Al2MoTe4 (C2/m, No. 12) / r²SCAN+rVV10 / formation enthalpy -0.39 eV atom⁻¹
C3N4 (P63/m) / r²SCAN+rVV10 / formation enthalpy 0.43 eV atom⁻¹
SrCuScF6 (C2/m, No. 12) / r2SCAN meta-GGA / formation enthalpy -3.48 eV atom⁻¹
Ca4MgPtSi2 (I4/mcm, No. 140) / r2SCAN meta-GGA / formation enthalpy -0.64 eV atom⁻¹
TiRu2P3 (Pmn21, No. 31) / r²SCAN+rVV10 / formation enthalpy -0.77 eV atom⁻¹
MnFeSe2I (I41/amd, No. 141) / r²SCAN+rVV10 / formation enthalpy -0.55 eV atom⁻¹
Ta12Mn12C5 (Imm2, No. 44) / r2SCAN meta-GGA / formation enthalpy -0.31 eV atom⁻¹
NbRuIn2Sn3 (R3m, No. 160) / r2SCAN meta-GGA / formation enthalpy 0.10 eV atom⁻¹
BiFeO3 (R-3, No. 148) / HSE06 hybrid DFT / formation enthalpy -1.32 eV atom⁻¹
Mn2FeB4 (Pmmm, No. 47) / r2SCAN meta-GGA / formation enthalpy -0.34 eV atom⁻¹
chalcopyrite InGaAs2 / r²SCAN+rVV10 / formation enthalpy -0.39 eV atom⁻¹
VTlH (P4/nmm, No. 129) / r2SCAN meta-GGA / formation enthalpy -0.14 eV atom⁻¹